First-principles data

DFT-PBE predicts that monoclinic In3Ga2Te3Se2 in C2/m has a formation energy of -0.3 eV atom⁻¹.
Experiment gives ZnO (hexagonal, P63mc) a formation enthalpy of -350.5 kJ/mol (298 K). DFT-PBE gives rock-salt ZnO a formation energy of -1.3 eV atom⁻¹.
PET-OMat-S (machine-learned potential) gives CoNiSi2 in Pmm2 a formation energy of -0.5 eV atom⁻¹.
PET-OMat-S (machine-learned potential) predicts that trigonal BaZrS3 in P3m1 has a formation energy of -1.6 eV atom⁻¹.
DFT-PBE predicts that monoclinic Cd2Zn4S3Te2Se in Cm has a formation energy of -0.6 eV atom⁻¹.
DFT-PBEsol predicts that rock-salt TbSe in Fm-3m has a formation energy of -1.9 eV atom⁻¹.
MACE-MPA-0 (machine-learned potential) predicts that monoclinic PtIrPd2Ge2Si2 in Pm has a formation energy of -0.5 eV atom⁻¹.
WC predicts that Li4SiGe3O10 in P1 (remark: doubtful: it includes the strain energy of another functional's geometry) has a formation energy of -2.0 eV atom⁻¹.